Computed values

Formula	Symmetry	System	Theory	Remark	Surface energy [J m-2]
Cr-Al compound CrAl₈	No. 139	(001) slab, slab thickness = 5.9 Å	HSE06	doubtful: it includes the strain energy of another functional's geometry	1.2
Ru-Co-Ni-Al compound RuCo₂Ni₃Al₆	No. 10	(100) slab, slab thickness = 12.1 Å	HSE06	doubtful: it includes the strain energy of another functional's geometry	2.0
Cs-Rb-Tl-Bi compound CsRbTlBi	No. 44	(010) slab, slab thickness = 9.4 Å	PBEsol	-	0.2
Ag2ZnSiS4	Pmn21	(110) surface, 10.0 Å film	PET-OMat-S (machine-learned potential)	-	0.2
Ir-Co compound Ir₂Co₅	No. 166	(112̄0) slab, slab thickness = 5.2 Å	PBEsol	-	2.9
(010)-oriented In₂Ga₃P₄As surface	No. 8	slab thickness = 8.0 Å	PET-OMat-S (machine-learned potential)	-	0.6
sodium yttrium thallium chloride NaYTl₂Cl₆	No. 148	(112̄0) slab, slab thickness = 15.0 Å	SOGGA	doubtful: it includes the strain energy of another functional's geometry	0.2
Ta-W-Mo compound Ta₃WMo₂	No. 123	(110) slab, slab thickness = 4.5 Å	PET-MAD-S 1.6 (machine-learned potential)	-	2.9
Hf-Zn compound Hf₃Zn₂	No. 123	(101) slab, slab thickness = 12.7 Å	PET-MAD-S 1.6 (machine-learned potential)	-	2.0
La-Ag-Al compound La₄AgAl	No. 123	(110) slab, slab thickness = 8.2 Å	r2SCAN+rVV10	-	0.9
(112̄0)-oriented PbCd₂STe₂ surface	No. 156	slab thickness = 4.7 Å	HSE06	-	0.2
Cs2SnHgBr6	R-3	(10-10) surface, 9.2 Å film	r²SCAN	doubtful: the cells may differ in a second way, such as a distortion that only some of them made, so their differences needn't come from the stated change	0.1
(110)-oriented Ge₃Se₄ surface	No. 12	slab thickness = 10.7 Å	PET-OMAD-S (machine-learned potential)	-	0.2
titanium vanadium aluminum nitride Ti₃VAl₂N₂	No. 156	(112̄0) slab, slab thickness = 4.4 Å	r2SCAN+D3(BJ)	-	2.7
WC-type HfS	P-6m2	(11-20) surface, 8.4 Å film	r²SCAN	-	2.0
Ta-W-Cu compound Ta₅W₄Cu	No. 123	(101) slab, slab thickness = 12.6 Å	PBEsol	-	3.5